{"formula": "gas-phase reaction SiI4 + H2O → SiI3(OH) + HI", "xc": "PBE0-D3(BJ)", "size of the imaginary frequency along the reaction coordinate at the transition state [cm^-1]": 132, "interatomic distance between oxygen and hydrogen in the transition state, for the bond that breaks [Å]": 1.049, "interatomic distance between silicon and iodine in the transition state, for the bond that breaks [Å]": 3.088, "forming I-H bond length in the transition state [Å]": 2.106, "forming Si-O bond length in the transition state [Å]": 1.782}
{"formula": "gas-phase reaction SnH3(NHMe) → SnH4 + HN=CH2", "xc": "PBE0-D3(BJ)", "size of the imaginary frequency along the reaction coordinate at the transition state [cm^-1]": 1006, "interatomic distance between carbon and hydrogen in the transition state, for the bond that breaks [Å]": 1.453, "interatomic distance between tin and nitrogen in the transition state, for the bond that breaks [Å]": 2.384, "forming Sn-H bond length in the transition state [Å]": 1.920}
{"formula": "gas-phase reaction Ta(OtBu)5 + H2O → Ta(OH)(OtBu)4 + tBuOH", "xc": "PBE0-D3(BJ)", "size of the imaginary frequency along the reaction coordinate at the transition state [cm^-1]": 836, "interatomic distance between oxygen and hydrogen in the transition state, for the bond that breaks [Å]": 1.237, "interatomic distance between tantalum and oxygen in the transition state, for the bond that breaks [Å]": 2.173, "forming O-H bond length in the transition state [Å]": 1.178, "forming Ta-O bond length in the transition state [Å]": 2.195}
{"formula": "gas-phase reaction Hf(tBu)(NMe2)3 → HfH(NMe2)3 + Me2C=CH2", "xc": "PBE0-D3(BJ)", "size of the imaginary frequency along the reaction coordinate at the transition state [cm^-1]": 287, "interatomic distance between carbon and hydrogen in the transition state, for the bond that breaks [Å]": 1.783, "interatomic distance between hafnium and carbon in the transition state, for the bond that breaks [Å]": 2.530, "forming Hf-H bond length in the transition state [Å]": 1.888}
{"formula": "gas-phase reaction P(NEt2)3 → P(NHEt)(NEt2)2 + C2H4", "xc": "PBE0-D3(BJ)", "size of the imaginary frequency along the reaction coordinate at the transition state [cm^-1]": 904, "interatomic distance between carbon and hydrogen in the transition state, for the bond that breaks [Å]": 1.755, "interatomic distance between nitrogen and carbon in the transition state, for the bond that breaks [Å]": 1.558, "forming N-H bond length in the transition state [Å]": 1.131}
{"formula": "gas-phase reaction Zn(NEt2)2 → Zn(NHEt)(NEt2) + C2H4", "xc": "PBE0-D3(BJ)", "size of the imaginary frequency along the reaction coordinate at the transition state [cm^-1]": 1065, "interatomic distance between carbon and hydrogen in the transition state, for the bond that breaks [Å]": 1.694, "interatomic distance between nitrogen and carbon in the transition state, for the bond that breaks [Å]": 1.546, "forming N-H bond length in the transition state [Å]": 1.153}
{"formula": "gas-phase reaction SbH2Ph → SbH + C6H6", "xc": "PBE0-D3(BJ)", "size of the imaginary frequency along the reaction coordinate at the transition state [cm^-1]": 870, "interatomic distance between antimony and hydrogen in the transition state, for the bond that breaks [Å]": 1.822, "interatomic distance between antimony and carbon in the transition state, for the bond that breaks [Å]": 2.267, "forming C-H bond length in the transition state [Å]": 1.381}
{"formula": "gas-phase reaction Hf(NiPr2)(OMe)3 → Hf(NHiPr)(OMe)3 + propene", "xc": "PBE0-D3(BJ)", "size of the imaginary frequency along the reaction coordinate at the transition state [cm^-1]": 784, "interatomic distance between carbon and hydrogen in the transition state, for the bond that breaks [Å]": 1.734, "interatomic distance between nitrogen and carbon in the transition state, for the bond that breaks [Å]": 1.572, "forming N-H bond length in the transition state [Å]": 1.128}
{"formula": "the gas-phase reaction BH2(CF3) → BH + CHF3", "xc": "PBE0-D3(BJ)", "size of the imaginary frequency along the reaction coordinate at the transition state [cm^-1]": 1156, "interatomic distance between boron and hydrogen in the transition state, for the bond that breaks [Å]": 1.300, "interatomic distance between boron and carbon in the transition state, for the bond that breaks [Å]": 2.254, "forming C-H bond length in the transition state [Å]": 1.408}
{"formula": "gas-phase reaction ZnH2 + HF → ZnHF + H2", "xc": "PBE0-D3(BJ)", "size of the imaginary frequency along the reaction coordinate at the transition state [cm^-1]": 985, "interatomic distance between fluorine and hydrogen in the transition state, for the bond that breaks [Å]": 1.216, "interatomic distance between zinc and hydrogen in the transition state, for the bond that breaks [Å]": 1.750, "transition-state H-H bond length (bond being formed) [Å]": 0.993, "forming Zn-F bond length in the transition state [Å]": 2.011}
{"formula": "the gas-phase reaction SiH3(SMe) → SiH2 + MeSH", "xc": "PBE0-D3(BJ)", "size of the imaginary frequency along the reaction coordinate at the transition state [cm^-1]": 805, "interatomic distance between silicon and hydrogen in the transition state, for the bond that breaks [Å]": 1.683, "interatomic distance between silicon and sulfur in the transition state, for the bond that breaks [Å]": 2.418, "forming S-H bond length in the transition state [Å]": 1.561}
{"formula": "gas-phase reaction SiH3(CH2SiMe3) → SiH2 + SiMe4", "xc": "PBE0-D3(BJ)", "size of the imaginary frequency along the reaction coordinate at the transition state [cm^-1]": 1150, "interatomic distance between silicon and hydrogen in the transition state, for the bond that breaks [Å]": 1.522, "interatomic distance between silicon and carbon in the transition state, for the bond that breaks [Å]": 2.211, "forming C-H bond length in the transition state [Å]": 1.479}
{"formula": "the gas-phase reaction Cu(Me-amd) → CuH + CH3NC(CH3)NCH2", "case": "Me-amd: N,N'-dimethylacetamidinate", "xc": "PBE0-D3(BJ)", "imaginary-mode wavenumber at the first-order saddle point, sign dropped [cm^-1]": 746, "C-H separation at the saddle point for the dissociating bond [Å]": 1.668, "Cu-N separation at the saddle point for the dissociating bond [Å]": 2.60, "Cu-H bond length in the transition state (forming bond) [Å]": 1.515}
{"formula": "gas-phase reaction TeH(iBu) → TeH2 + Me2C=CH2", "xc": "PBE0-D3(BJ)", "size of the imaginary frequency along the reaction coordinate at the transition state [cm^-1]": 275, "interatomic distance between carbon and hydrogen in the transition state, for the bond that breaks [Å]": 1.116, "interatomic distance between tellurium and carbon in the transition state, for the bond that breaks [Å]": 3.839, "forming Te-H bond length in the transition state [Å]": 2.771}
{"formula": "the gas-phase reaction In(tBu)3 → InH(tBu)2 + Me2C=CH2", "xc": "PBE0-D3(BJ)", "size of the imaginary frequency along the reaction coordinate at the transition state [cm^-1]": 942, "interatomic distance between carbon and hydrogen in the transition state, for the bond that breaks [Å]": 1.666, "interatomic distance between indium and carbon in the transition state, for the bond that breaks [Å]": 2.425, "forming In-H bond length in the transition state [Å]": 1.873}
{"formula": "the gas-phase reaction La(NiPr2)3 → LaH(NiPr2)2 + iPrN=CMe2", "xc": "PBE0-D3(BJ)", "size of the imaginary frequency along the reaction coordinate at the transition state [cm^-1]": 234, "interatomic distance between carbon and hydrogen in the transition state, for the bond that breaks [Å]": 2.153, "interatomic distance between lanthanum and nitrogen in the transition state, for the bond that breaks [Å]": 2.576, "forming La-H bond length in the transition state [Å]": 2.225}
{"formula": "the gas-phase reaction Al(CH3)ClI → AlI + CH3Cl", "xc": "PBE0-D3(BJ)", "imaginary-mode wavenumber at the first-order saddle point, sign dropped [cm^-1]": 770, "Al-Cl separation at the saddle point for the dissociating bond [Å]": 2.303, "Al-C separation at the saddle point for the dissociating bond [Å]": 2.715, "C-Cl bond length in the transition state (forming bond) [Å]": 2.254}
{"formula": "gas-phase reaction B(OtBu)3 → B(OH)(OtBu)2 + Me2C=CH2", "xc": "PBE0-D3(BJ)", "size of the imaginary frequency along the reaction coordinate at the transition state [cm^-1]": 1368, "interatomic distance between carbon and hydrogen in the transition state, for the bond that breaks [Å]": 1.270, "interatomic distance between oxygen and carbon in the transition state, for the bond that breaks [Å]": 2.208, "forming O-H bond length in the transition state [Å]": 1.376}
{"formula": "gas-phase reaction Zr(MeCp)(OiPr)3 → Zr(MeCp)(OH)(OiPr)2 + propene", "xc": "PBE0-D3(BJ)", "size of the imaginary frequency along the reaction coordinate at the transition state [cm^-1]": 1844, "interatomic distance between carbon and hydrogen in the transition state, for the bond that breaks [Å]": 1.320, "interatomic distance between oxygen and carbon in the transition state, for the bond that breaks [Å]": 2.007, "forming O-H bond length in the transition state [Å]": 1.330}
{"formula": "gas-phase reaction Sn(iPr)(NMe2)3 + H2O → Sn(iPr)(NMe2)2(OH) + HNMe2", "xc": "PBE0-D3(BJ)", "size of the imaginary frequency along the reaction coordinate at the transition state [cm^-1]": 912, "interatomic distance between oxygen and hydrogen in the transition state, for the bond that breaks [Å]": 1.237, "interatomic distance between tin and nitrogen in the transition state, for the bond that breaks [Å]": 2.184, "forming N-H bond length in the transition state [Å]": 1.249, "forming Sn-O bond length in the transition state [Å]": 2.396}
{"formula": "gas-phase reaction AlMe2(OiPr) → AlMe2(OH) + propene", "xc": "PBE0-D3(BJ)", "size of the imaginary frequency along the reaction coordinate at the transition state [cm^-1]": 1907, "interatomic distance between carbon and hydrogen in the transition state, for the bond that breaks [Å]": 1.359, "interatomic distance between oxygen and carbon in the transition state, for the bond that breaks [Å]": 1.935, "forming O-H bond length in the transition state [Å]": 1.280}
{"formula": "gas-phase reaction Ti(NEt2)4 + H2 → TiH(NEt2)3 + HNEt2", "xc": "PBE0-D3(BJ)", "size of the imaginary frequency along the reaction coordinate at the transition state [cm^-1]": 1144, "transition-state H-H bond length (bond being broken) [Å]": 1.024, "interatomic distance between titanium and nitrogen in the transition state, for the bond that breaks [Å]": 2.135, "forming N-H bond length in the transition state [Å]": 1.312, "forming Ti-H bond length in the transition state [Å]": 2.071}
{"formula": "gas-phase reaction Rh(Me-amd)(CO)2 + H2 → RhH(CO)2 + HMe-amd", "case": "Me-amd: N,N'-dimethylacetamidinato", "xc": "PBE0-D3(BJ)", "size of the imaginary frequency along the reaction coordinate at the transition state [cm^-1]": 141, "transition-state H-H bond length (bond being broken) [Å]": 0.813, "interatomic distance between rhodium and nitrogen in the transition state, for the bond that breaks [Å]": 2.557, "forming N-H bond length in the transition state [Å]": 1.941, "forming Rh-H bond length in the transition state [Å]": 1.891}
{"formula": "gas-phase reaction MoO2(tBu-amd)2 + H2 → MoO2H(tBu-amd) + HtBu-amd", "case": "tBu-amd: N,N'-di-tert-butylacetamidinato", "xc": "PBE0-D3(BJ)", "size of the imaginary frequency along the reaction coordinate at the transition state [cm^-1]": 1008, "transition-state H-H bond length (bond being broken) [Å]": 0.948, "interatomic distance between molybdenum and nitrogen in the transition state, for the bond that breaks [Å]": 2.443, "forming N-H bond length in the transition state [Å]": 1.336, "forming Mo-H bond length in the transition state [Å]": 1.977}
{"formula": "the gas-phase reaction P(OMe)3 → PH(OMe)2 + HCHO", "xc": "PBE0-D3(BJ)", "size of the imaginary frequency along the reaction coordinate at the transition state [cm^-1]": 429, "interatomic distance between carbon and hydrogen in the transition state, for the bond that breaks [Å]": 1.286, "interatomic distance between phosphorus and oxygen in the transition state, for the bond that breaks [Å]": 2.105, "forming P-H bond length in the transition state [Å]": 1.714}
{"formula": "gas-phase reaction Y(NEtMe)3 + H2O → Y(NEtMe)2(OH) + HNEtMe", "xc": "ωB97M-V", "size of the imaginary frequency along the reaction coordinate at the transition state [cm^-1]": 99, "interatomic distance between oxygen and hydrogen in the transition state, for the bond that breaks [Å]": 1.048, "interatomic distance between yttrium and nitrogen in the transition state, for the bond that breaks [Å]": 2.273, "forming N-H bond length in the transition state [Å]": 1.647, "forming Y-O bond length in the transition state [Å]": 2.374}
{"formula": "gas-phase reaction Ta(NtBu)(OiPr)3 → Ta(NtBu)H(OiPr)2 + Me2CO", "xc": "PBE0-D3(BJ)", "size of the imaginary frequency along the reaction coordinate at the transition state [cm^-1]": 198, "interatomic distance between carbon and hydrogen in the transition state, for the bond that breaks [Å]": 1.875, "interatomic distance between tantalum and oxygen in the transition state, for the bond that breaks [Å]": 2.275, "forming Ta-H bond length in the transition state [Å]": 1.835}
{"formula": "gas-phase reaction SiH2Me2 → SiHMe + CH4", "xc": "PBE0-D3(BJ)", "size of the imaginary frequency along the reaction coordinate at the transition state [cm^-1]": 1221, "interatomic distance between silicon and hydrogen in the transition state, for the bond that breaks [Å]": 1.518, "interatomic distance between silicon and carbon in the transition state, for the bond that breaks [Å]": 2.235, "forming C-H bond length in the transition state [Å]": 1.496}
{"formula": "gas-phase reaction InEt2(hmds) + NH3 → InEt2(NH2) + SiMe3(NHSiMe3)", "case": "hmds: bis(trimethylsilyl)amido", "xc": "PBE0-D3(BJ)", "size of the imaginary frequency along the reaction coordinate at the transition state [cm^-1]": 1249, "interatomic distance between nitrogen and hydrogen in the transition state, for the bond that breaks [Å]": 1.347, "interatomic distance between indium and nitrogen in the transition state, for the bond that breaks [Å]": 2.353, "forming N-H bond length in the transition state [Å]": 1.266, "forming In-N bond length in the transition state [Å]": 2.200}
{"formula": "gas-phase reaction Bi(NEtMe)3 + H2O → Bi(NEtMe)2(OH) + HNEtMe", "xc": "PBE0-D3(BJ)", "size of the imaginary frequency along the reaction coordinate at the transition state [cm^-1]": 894, "interatomic distance between oxygen and hydrogen in the transition state, for the bond that breaks [Å]": 1.260, "interatomic distance between bismuth and nitrogen in the transition state, for the bond that breaks [Å]": 2.314, "forming N-H bond length in the transition state [Å]": 1.227, "forming Bi-O bond length in the transition state [Å]": 2.601}
{"formula": "gas-phase reaction TeH(NEtMe) → Te + HNEtMe", "xc": "PBE0-D3(BJ)", "size of the imaginary frequency along the reaction coordinate at the transition state [cm^-1]": 1430, "interatomic distance between tellurium and hydrogen in the transition state, for the bond that breaks [Å]": 1.739, "interatomic distance between tellurium and nitrogen in the transition state, for the bond that breaks [Å]": 2.166, "forming N-H bond length in the transition state [Å]": 1.539}
{"formula": "gas-phase reaction AlH2(nPr) → AlH3 + propene", "xc": "PBE0-D3(BJ)", "size of the imaginary frequency along the reaction coordinate at the transition state [cm^-1]": 687, "interatomic distance between carbon and hydrogen in the transition state, for the bond that breaks [Å]": 1.751, "interatomic distance between aluminum and carbon in the transition state, for the bond that breaks [Å]": 2.123, "forming Al-H bond length in the transition state [Å]": 1.660}